BeCdGeS4 (I-4, no. 82) | MACE-MPA-0+D3(BJ) (machine-learned potential) | C44 38.51 GPa | Γ-point frequency of the computational cell's topmost phonon branch 542.5 cm^-1 | ν_VRH 0.293 | v_L (polycrystal) 4.753 km s⁻¹ | aggregate shear-wave velocity V_S 2.573 km s⁻¹ | θ_D from the mean sound velocity 313.2 K
CaLaYAg (P4mm, no. 99) | PET-OMat-S (machine-learned potential) | C44 19.88 GPa | ν_VRH 0.276 | v_L (polycrystal) 3.080 km s⁻¹ | aggregate shear-wave velocity V_S 1.713 km s⁻¹ | θ_D from the mean sound velocity 180.1 K
MgFePt2 (P4/mmm, no. 123) | EAM (force field) (remark: doubtful: it relaxed to a cell whose proportions differ from the given one's by over 8%) | C44 30.09 GPa | ν_VRH 0.365 | v_L (polycrystal) 3.712 km s⁻¹ | aggregate shear-wave velocity V_S 1.709 km s⁻¹ | θ_D from the mean sound velocity 231.9 K
Ta6WPt (I4/mmm, no. 139) | MACE-MPA-0 (machine-learned potential) | C44 82.89 GPa | ν_VRH 0.372 | v_L (polycrystal) 4.477 km s⁻¹ | aggregate shear-wave velocity V_S 2.021 km s⁻¹ | θ_D from the mean sound velocity 261.4 K
ZrSi4C5 (P3m1) | SevenNet-0 (machine-learned potential) | C44 37.57 GPa | ν_VRH 0.337 | v_L (polycrystal) 8.881 km s⁻¹ | aggregate shear-wave velocity V_S 4.404 km s⁻¹ | θ_D from the mean sound velocity 650.7 K
LaRuBiO6 (P312, no. 149) | PBEsol | C44 54.08 GPa | largest on-site spin moment 1.248 μ_B | ν_VRH 0.331 | v_L (polycrystal) 5.195 km s⁻¹ | aggregate shear-wave velocity V_S 2.610 km s⁻¹ | θ_D from the mean sound velocity 357.3 K
Ta3W2N5 (P-6m2, no. 187) | SevenNet-0 (machine-learned potential) | C44 88.25 GPa | ν_VRH 0.337 | v_L (polycrystal) 5.652 km s⁻¹ | aggregate shear-wave velocity V_S 2.804 km s⁻¹ | θ_D from the mean sound velocity 425.6 K
La2Y2Ge2O (I4/mmm, no. 139) | PBEsol | C44 26.48 GPa | ν_VRH 0.279 | v_L (polycrystal) 4.690 km s⁻¹ | aggregate shear-wave velocity V_S 2.596 km s⁻¹ | θ_D from the mean sound velocity 300.2 K
MgHfFe4 (F-43m, no. 216) | PBEsol | C44 101.4 GPa | largest on-site spin moment 1.544 μ_B | ν_VRH 0.270 | v_L (polycrystal) 5.642 km s⁻¹ | aggregate shear-wave velocity V_S 3.165 km s⁻¹ | θ_D from the mean sound velocity 445.8 K
BaPdAgIn (R3m, no. 160) | MACE-MPA-0 (machine-learned potential) | C44 11.39 GPa | ν_VRH 0.295 | v_L (polycrystal) 2.898 km s⁻¹ | aggregate shear-wave velocity V_S 1.563 km s⁻¹ | θ_D from the mean sound velocity 170.5 K
MgCrBr6 (R-3, no. 148) | HSE06 | C44 -6.11 GPa | largest on-site spin moment 3.010 μ_B
Mg3Ga (Pm-3m) | r2SCAN | C44 29.97 GPa | ν_VRH 0.269 | v_L (polycrystal) 5.296 km s⁻¹ | aggregate shear-wave velocity V_S 2.978 km s⁻¹ | θ_D from the mean sound velocity 363.8 K
Sc2NiIn (P4/mmm, no. 123) | MACE-MPA-0 (machine-learned potential) | C44 49.41 GPa | ν_VRH 0.286 | v_L (polycrystal) 4.830 km s⁻¹ | aggregate shear-wave velocity V_S 2.643 km s⁻¹ | θ_D from the mean sound velocity 327.7 K
CdZn3O4 (R3m, no. 160) | PET-MAD-S 1.6 (machine-learned potential) | C44 22.81 GPa | ν_VRH 0.392 | v_L (polycrystal) 5.361 km s⁻¹ | aggregate shear-wave velocity V_S 2.256 km s⁻¹ | θ_D from the mean sound velocity 324.9 K
CuTlSe2 (P-4m2, no. 115) | r2SCAN | C44 26.77 GPa | ν_VRH 0.350 | v_L (polycrystal) 3.373 km s⁻¹ | aggregate shear-wave velocity V_S 1.622 km s⁻¹ | θ_D from the mean sound velocity 183.9 K
ZrTiAu (I4mm, no. 107) | PET-OMat-S (machine-learned potential) | C44 66.90 GPa | ν_VRH 0.321 | v_L (polycrystal) 4.420 km s⁻¹ | aggregate shear-wave velocity V_S 2.271 km s⁻¹ | θ_D from the mean sound velocity 282.8 K